tetragonal TiVC₂ [P4/mmm] (on the lattice of TiNbC2) was studied in AM05, where its N(E) within ~0.2 eV of EF equals 0.510 states/eV per atom and its avg. Fermi velocity vF equals 3.758 10⁵ m/s.

rock salt tantalum(IV) carbide (-2% uniaxial strain along [111]) was studied in rev-vdW-DF2, where its N(E) within ~0.2 eV of EF equals 0.317 states/eV per atom, its avg. Fermi velocity vF equals 9.401 10⁵ m/s, its energy difference ΔE with respect to the unstrained lattice equals 5.939 meV/atom and its stress along the uniaxial loading direction (positive for tension) equals -8.547 GPa.

cubic HfZrPdAl [F-43m] was studied in DFT-PBE, where its N(E) within ~0.2 eV of EF equals 1.611 states/eV per atom and its avg. Fermi velocity vF equals 2.165 10⁵ m/s.

Within DFT-PBEsol, W7Re [P-4m2] (remark: doubtful) is found to have a N(E) within ~0.2 eV of EF of 0.538 states/eV per atom.